- γ′-V2O5 (Pnma), (100) surface, on: anion: r2SCAN+U ΔE_H* (anion site) -0.85 eV
- orthorhombic W$_{3}$Re (001) surface (Cmmm): r2SCAN meta-GGA r2SCAN-calculated energy of nondissociative adsorption of H$_{2}$O -0.62 eV
- cubic RbBaZrNbO$_{6}$ (F$\bar{4}$3m): DFT-LDA modulus of rigidity 110 GPa, Young's modulus 277 GPa
- orthorhombic AgScBr$_{4}$ (Cmmm): HSEsol theoretical bandgap 2.6 eV
- rhombohedral KHf$_{4}$N$_{5}$ (R$\bar{3}$m): DFT (PBEsol) modulus of rigidity 106 GPa, Young's modulus 266 GPa
- monoclinic Mo$_{4}$PdInN$_{2}$ (001) surface (P2/m): r2SCAN meta-GGA γ$_{surf}$ 0.9 J/m²
- monoclinic PbY$_{2}$F$_{8}$ (C2/m): r2SCAN+rVV10 V/N 13 A^3/atom
- trigonal CsNb$_{2}$Ir$_{17}$ (P$\bar{3}$m1): r2SCAN meta-GGA modulus of rigidity 43 GPa, Young's modulus 112 GPa
- Cu2CdSi2P4 (I-4): r2SCAN+rVV10 V/N 19 A^3/atom
- cubic Lu$_{3}$Au$_{3}$Sb$_{4}$ (I$\bar{4}$3d): DFT (PBEsol) ΔE$_{f}$ -0.8 eV atom⁻¹
- monoclinic Sc$_{3}$Zr$_{7}$Mo$_{2}$N$_{12}$ (C2/m): r2SCAN meta-GGA V/N 12 A^3/atom
- cubic Bi$_{2}$Th$_{2}$O$_{7}$ (Fd$\bar{3}$m): r2SCAN meta-GGA mass per unit volume 9.53 g cm⁻³, energy above the lowest-energy combination of other phases 165 meV atom⁻¹, crystal binding energy relative to isolated atoms 5.98 eV atom⁻¹
- monoclinic Ti$_{5}$V$_{4}$C$_{6}$ (P2$_{1}$/m): r2SCAN meta-GGA modulus of rigidity 130 GPa, Young's modulus 318 GPa
- monoclinic BiGeSe$_{2}$I (C2/m): r2SCAN+D4 V/N 30 A^3/atom
- tetragonal SrCaSc$_{2}$Sb$_{2}$S$_{2}$ (I4/mmm): r2SCAN meta-GGA modulus of rigidity 38 GPa, Young's modulus 95 GPa
- orthorhombic Zn$_{4}$Ga$_{7}$O$_{4}$N$_{7}$HF (010) surface (Pmn2$_{1}$): HSE06, as a correction to r2SCAN+rVV10 ionisation potential at the HSE06 level 9.58 eV, EA (HSE06, most stable surface) 7.10 eV
- tetragonal Tl$_{2}$La$_{4}$O$_{4}$Te$_{3}$ (I4/mmm): r2SCAN meta-GGA ΔE$_{f}$ -2.6 eV atom⁻¹
- cinnabar-type mercuric telluride: HSE06 hybrid DFT theoretical E$_{g}$ (direct) 1.19 eV; vs measured: HgTe (F-43m): band gap = 0.0 eV (300 K)
- orthorhombic WCoSi (Ama2): r2SCAN meta-GGA average energy of a set of vacancies 2.03 eV
- tetragonal CaPt$_{2}$Al$_{2}$ (I4/mmm): r2SCAN meta-GGA ΔE$_{f}$ -1.1 eV atom⁻¹
- cubic Y$_{6}$Ni$_{16}$SnGe$_{6}$ (Fm$\bar{3}$m): r2SCAN meta-GGA mass per unit volume 7.87 g cm⁻³, energy above the lowest-energy combination of other phases 33 meV atom⁻¹, crystal binding energy relative to isolated atoms 4.87 eV atom⁻¹, D(E$_{F}$) 0.70 per eV per atom
- rhombohedral CsLi$_{2}$Bi (R$\bar{3}$m): r2SCAN+rVV10 ΔE$_{f}$ -0.6 eV atom⁻¹
- hexagonal Mg$_{2}$BN$_{2}$Br (P$\bar{6}$m2): r2SCAN+rVV10 ΔE$_{f}$ -1.2 eV atom⁻¹
- tetragonal Sc$_{3}$Rh$_{2}$Au$_{2}$ (I4/mmm): r2SCAN meta-GGA bulk modulus K 141 GPa